Simulation summary

Formula, System, Method, Remark, Result
free pair of neutral krypton and cadmium atoms, "lowest electronic state found, interaction energy divided by the bare nuclear Coulomb repulsion", scalar-relativistic r2SCAN, not checked against measurements, interatomic screening function at 2.2 Å separation 0.000242; interatomic screening function at 2.4 Å separation 0.000144; interatomic screening function at 2.6 Å separation 8.65e-05; interatomic screening function at 2.8 Å separation 5.12e-05; interatomic screening function at 3 Å separation 2.95e-05; interatomic screening function at 3.25 Å separation 1.39e-05
an isolated pair of neutral P and Sb atoms, "lowest electronic state found, the interaction energy over the bare nuclei's repulsion", scalar-relativistic r2SCAN, not checked against measurements; the basis may hold a barely bound electron too tightly, interatomic screening function at 0.4 Å separation 0.0956
an isolated pair of neutral Se atoms, "lowest electronic state found, the interaction energy over the bare nuclei's repulsion", scalar-relativistic r2SCAN, not checked against measurements, interatomic screening function at 2 Å separation -0.000415
free pair of neutral scandium and strontium atoms, "lowest electronic state found, interaction energy divided by the bare nuclear Coulomb repulsion", scalar-relativistic r2SCAN, not checked against measurements, interatomic screening function at 2 Å separation 0.000520; interatomic screening function at 2.2 Å separation 0.000273; interatomic screening function at 2.4 Å separation 0.000132; interatomic screening function at 2.6 Å separation 2.3e-05; interatomic screening function at 2.8 Å separation -7.56e-05; interatomic screening function at 3 Å separation -0.000133
free pair of neutral chlorine and zinc atoms, "lowest electronic state found, interaction energy divided by the bare nuclear Coulomb repulsion", scalar-relativistic r2SCAN, not checked against measurements, interatomic screening function at 1.1 Å separation 0.00673; interatomic screening function at 1.2 Å separation 0.00464; interatomic screening function at 1.3 Å separation 0.00306; interatomic screening function at 1.4 Å separation 0.00189; interatomic screening function at 1.5 Å separation 0.00103; interatomic screening function at 1.6 Å separation 0.000411
free pair of neutral zinc and iodine atoms, "lowest electronic state found, interaction energy divided by the bare nuclear Coulomb repulsion", scalar-relativistic r2SCAN, not checked against measurements, interatomic screening function at 0.3 Å separation 0.126; interatomic screening function at 0.35 Å separation 0.0988; interatomic screening function at 0.4 Å separation 0.0795; interatomic screening function at 0.45 Å separation 0.0633; interatomic screening function at 0.5 Å separation 0.0502; interatomic screening function at 0.6 Å separation 0.0332
an isolated pair of neutral Mg and Tl atoms, "lowest electronic state found, the interaction energy over the bare nuclei's repulsion", scalar-relativistic r2SCAN, not checked against measurements, interatomic screening function at 0.6 Å separation 0.0349; interatomic screening function at 0.7 Å separation 0.0244; interatomic screening function at 0.8 Å separation 0.0175
free pair of neutral helium and neon atoms, "lowest electronic state found, interaction energy divided by the bare nuclear Coulomb repulsion", scalar-relativistic r2SCAN, this method missed its lab check on noble gases' repulsion below 80 eV, interatomic screening function at 0.25 Å separation 0.286; interatomic screening function at 0.3 Å separation 0.227; interatomic screening function at 0.35 Å separation 0.183; interatomic screening function at 0.4 Å separation 0.151; interatomic screening function at 0.45 Å separation 0.128; interatomic screening function at 0.5 Å separation 0.112